## Rb$_{3}$Ca$_{2}$Br$_{7}$ (I4/mmm, #139)
r²SCAN+rVV10 results
density: 3.36 g/cm³
energy above competing phases: 35 meV/atom
cohesive energy: 3.59 eV/atom

## Li$_{2}$BaS$_{2}$ (I4/mmm, #139)
DFT-r2SCAN results
density: 3.52 g/cm³
energy above competing phases: 26 meV/atom
cohesive energy: 4.07 eV/atom

## Cs4Ta7Se14 (P63/m)
DFT-r2SCAN results
density: 6.77 g/cm³
energy above competing phases: 93 meV/atom
cohesive energy: 4.82 eV/atom

## GaSi22O44(AsO4) (C2)
DFT-r2SCAN results
density: 2.79 g/cm³
energy above competing phases: 27 meV/atom
cohesive energy: 6.28 eV/atom

## Mg$_{8}$Zn$_{3}$GaSe$_{12}$ (Cm, #8)
DFT-r2SCAN results
density: 3.84 g/cm³
energy above competing phases: 60 meV/atom
cohesive energy: 3.33 eV/atom

## RuPt2 (P63/mmc)
r²SCAN+rVV10 results
density: 18.67 g/cm³
energy above competing phases: 70 meV/atom
cohesive energy: 6.27 eV/atom
states at Fermi level: 1.26 per eV per atom

## Fe$_{14}$CoAl (Cmmm, #65)
DFT-r2SCAN results
density: 7.65 g/cm³
energy above competing phases: 11 meV/atom
cohesive energy: 4.68 eV/atom
states at Fermi level: 0.48 per eV per atom

## InAlSi$_{2}$Se$_{4}$S$_{2}$ (I4/mcm, #140)
r²SCAN+rVV10 results
density: 3.44 g/cm³
energy above competing phases: 78 meV/atom
cohesive energy: 3.97 eV/atom

## Ti$_{2}$Os$_{3}$Si (P6$_{3}$/mmc, #194)
DFT-r2SCAN results
density: 12.88 g/cm³
energy above competing phases: 338 meV/atom
cohesive energy: 6.80 eV/atom
states at Fermi level: 1.01 per eV per atom

## Ca$_{2}$Gd$_{3}$Si$_{3}$O$_{13}$ (P6$_{3}$/m, #176)
DFT-r2SCAN results
density: 5.23 g/cm³
energy above competing phases: 43 meV/atom
cohesive energy: 6.55 eV/atom

## KPd$_{2}$As$_{2}$ (Pnma, #62)
DFT-r2SCAN results
density: 6.23 g/cm³
cohesive energy: 3.37 eV/atom
states at Fermi level: 0.496 per eV per atom

## LiAlC (R$\bar{3}$m, #166)
DFT-r2SCAN results
density: 2.47 g/cm³
energy above competing phases: 6 meV/atom
cohesive energy: 4.49 eV/atom